First-principles data

formula, symmetry, case, method, theoretical smallest direct gap [eV]
cubic spinel Ge2SiN4, -, -0.75% biaxial strain parallel to (001), HSE06@PBE, 2.885
Cd5Be3S7Te, No. 8, -2% axial strain in the [010] direction, r2SCAN0, 3.187